Calculated properties

Calculations on a Ga atom (bonded to 4 O and 1 H; to 5 O without the defect; 1.76 Å from the defect) at an O vacancy holding two H (charge +2; as one H on metal and a hydroxyl; the missing O was bonded to 2 Ga and 2 Zn; nearest metals Ga at 1.9 Å, Zn at 1.9 Å, Ga at 2.4 Å, Zn at 2.5 Å and Zn at 3.3 Å) in amorphous Ga-Zn oxide (Ga:Zn = 2:1) with DFT (r2SCAN) (remark: such values missed their lab check; a learned potential made the glass; the sign means little, as η is near 1) yield a gallium-71 quadrupolar coupling C_Q of -17.3 MHz and an EFG asymmetry parameter η of 0.91.
With hybrid DFT (HSE06), we obtain for an Al–N defect pair (Al_{Ga}–N_{i}) in wurtzite gallium(III) nitride (P6_3mc) (ground-state configuration in each charge state) (remark: not checked against measurements) a P_min (q = 0), lowest principal value of the elastic dipole tensor Pij (P > 0 for expansion) of 6.5 eV, a second-largest principal component of the elastic dipole tensor for charge state 0 (positive if the defect expands the lattice) of 9.9 eV and a maximum eigenvalue of the elastic dipole tensor Pij for q = 0 (positive = expansive) of 16.6 eV.
With DFT (r2SCAN), we obtain for diffusion of the pair of substitutional W and a vacancy on Al sites along the (211) twin boundary in θ-CuAl2 (remark: not checked against measurements) a defect segregation energy, E_seg, from the CuAl2 bulk to the boundary (negative for attraction) of -0.91 eV.
Calculations on W on Ge's site in rutile GeO2 (P42/mnm) (charge +1, spin 1/2, about D2h symmetry, nucleus: O with 1 W at 1.92 Å and 2 Ge at 1.92 Å, 1.92 Å from the atom with the most spin, mean of 2 alike) with PBEsol on HSE06 geometries yield a ¹⁷O isotropic hyperfine coupling constant of 1.53 MHz, a uniaxial hyperfine constant b of the oxygen-17 nucleus (A∥ = a + 2b) of 1.14 MHz, a ¹⁷O quadrupole coupling constant of 4.52 MHz and a spin density integrated over the atom's Voronoi cell of 0.000 electrons.
Calculations on the reaction Ge-Ge + NH3 → Ge-NH2 + H-Ge of one molecule with one Ge-Ge bond in glassy GeSe (one typical site, d(Ge–Ge) = 2.47 Å, attacked Ge bound to 2 Se + 2 Ge, leaving Ge to 2 Se + 2 Ge, ∠(attacked–leaving–neighbor) = 91°, 102°, 151°) with r2SCAN on r2SCAN+rVV10 geometries (remark: barely checked against measurements; a learned potential made the glass; probably about 0.2 eV too low, to judge by coupled cluster on molecules) yield a transition state energy ETS (referenced to the free gas and pristine glass) of 2.35 eV and a transition-state energy above the molecule's lowest state beside the bond of 2.14 eV.
With DFT (r2SCAN), we obtain for O on S's site next to Ti on Mo's site in 2H-MoS2 (P63/mmc) (2H polytype, at the measured lattice, charge 0, Cs symmetry, local vibrational mode: the 2nd highest of 4) (remark: may lie within the host's longitudinal optical band) a harmonic vibrational frequency of 492 cm⁻¹.
Calculations on Se-doped GaAlAs2 (P-4m2, 1.4×10²¹ cm⁻³, 6.25% of As sites substituted) (atomically ordered alloy, neutral dopants on a regular lattice, r2SCAN cell of the dopant-free crystal, SOC off) with DFT (r2SCAN) (remark: not checked against measurements; the sampled k-points may miss some valleys) yield an EF − EC (undoped host with the same number of electrons in jellium) of 0.548 eV.
Calculations on an In atom (with a share of the trapped electrons; neighbours O at 2.15, 2.31 and 2.47 Å; nearest metal In at 2.91 Å; 2.2 Å from the defect) at an O vacancy holding one H (charge -1; as H on metal; the missing O was bonded to 4 In; nearest metals In at 2.0 Å, In at 2.2 Å, In at 2.3 Å, In at 2.4 Å and Zn at 3.3 Å) in amorphous In-Zn-O with In:Zn = 5:1 with r2SCAN ΔSCF (remark: not checked against measurements; a learned potential made the glass; it may ionize in a larger cell; metals trap two of the electrons, and in HSE06 such forms are almost never as stable as charge +1; without the cell's charged background, about 0.2 eV higher per unit of positive charge) yield an indium 3d core-level binding energy minus its mean value in the film without defects of -0.29 eV.
With rev-vdW-DF2, we obtain for TiF4 adsorbed on Si-terminated C54-TiSi2(111) precovered with 8.8 CH3 per nm² (1.36 nm² cell) (remark: the surface itself rearranges; may include a further rebuilding of the surface) a max. Ti-F bond length (adsorbate) of 1.78 Å.
With HSE06 on r2SCAN geometries, we obtain for a Zn atom (bonded to 4 O; 3.58 Å from the defect) at an O vacancy holding one H (charge +1; as H on metal; the missing O was bonded to 2 In, 1 Ga and 1 Zn; nearest metals Ga at 1.6 Å, Zn at 2.1 Å, In at 2.4 Å, In at 2.5 Å and Ga at 3.2 Å) in amorphous In-Ga-Zn-O (In:Ga:Zn = 4:1:1) (remark: such values missed their lab check; a learned potential made the glass) a ⁶⁷Zn quadrupolar coupling constant C_Q of -15.0 MHz.
Calculations on Ni solute in ZrSi2 (zirconium disilicide) (Cmcm) (Δμi ≤ 0 and vacancy E_f ≥ 0 as the only bounds on the rich limits, no limits from other compounds) with PBEsol on r2SCAN geometries (remark: the same calculation in r2SCAN missed its lab check) yield a Q (V_Zr mechanism, equilibrium, Zr-rich, from the most stable site) of 10.92 eV, an equilibrium Ea for Si-vacancy-assisted diffusion from the ground-state site, Zr-rich of 1.36 eV, an equilibrium Ea for Zr-vacancy-assisted diffusion from the ground-state site, Si-rich of 6.36 eV and a Q (V_Si mechanism, equilibrium, Si-rich, from the most stable site) of 3.64 eV.
Calculations on Ta on Hf's site next to interstitial H in HfO2 (Pca21) (charge -3, spin 1/2, about C1 symmetry, nucleus: H with 1 Ta at 1.79 Å and 2 Hf at 2.04 to 2.22 Å, part of the defect, 1.79 Å from the atom with the most spin) with r2SCAN on HSE06 geometries (remark: the electron may be partly the host's own) yield an A_iso(¹H) of -29.5 MHz, an axial component b of the ¹H hyperfine tensor (with A∥ = a + 2b) of -7.17 MHz and a spin density integrated over the atom's Voronoi cell of 0.065 electrons.
With DFT (PBEsol), we obtain for wurtzite-type GaN with lithium substituted on 16.7% and tantalum on 16.7% of the cation sites (zero stress, single Ga32Li8Ta8N48 SQS, lowest-energy unconstrained switching path found, 48 f.u. reversed) (remark: not checked against measurements) a polarization switching barrier of 63.0 meV per formula unit.
Calculations on a surface Al atom (bonded to 3 O, and to Cl of the adsorbate; 1.7 Å below the adsorbate-free surface's top heavy atom) beside reacted SiH2Cl2 (split into ClH3OSi (with OH from the slab, with no bond to the surface) and Cl (on Al)) on α-Al2O3 with a hydroxylated (0001) facet carrying terminal OH at 5.1 nm⁻² and bridged OH at 5.1 nm⁻² (surface coverage 0.73 nm⁻²) with r2SCAN on r2SCAN+rVV10 geometries (remark: other products may be lower) yield a Bader atomic charge q(Al) in the electronic ground state of 2.46 e and a QTAIM charge of Al in the presence of the core hole, including the hole's charge of 2.88 e.
Calculations on a Si atom (bonded to 3 H and Si, and to N of the surface) of intact adsorbed Si2H6 on bare cubic TaN(100), distorted (coverage 0.65 per nm²) with RPBE ΔSCF on r2SCAN+rVV10 geometries (remark: not checked against measurements; the thin slab distorts; the surface is metastable, as it has a lower form; the slab is probably too thin, so it may be 0.4 eV off; at best metastable, as a reacted form is lower) yield a vacuum-referenced Si 2p3/2 binding-energy shift (work function of the adsorbate-free surface added) vs. gas-phase Si2H6 (Si bonded to 3 H and Si) of -2.18 eV.
With r2SCAN on HSE06 geometries, we obtain for La at the Zr position in monoclinic zirconium dioxide (P2_1/c) (charge +2, spin 3/2, about C1 symmetry, nucleus: Zr with 7 O at 2.01 to 2.35 Å, 7.51 Å from the atom with the most spin) (remark: a lower, rearranged state exists) a quadrupole interaction constant eQV_zz/h for zirconium-91 of -42.9 MHz and a spin density integrated over the atom's Voronoi cell of -0.013 electrons.